[PBEsol + spin-orbit coupling] tetragonal Ir4SiP in No. 123: ρ(300 K) = 8.5 μΩ·cm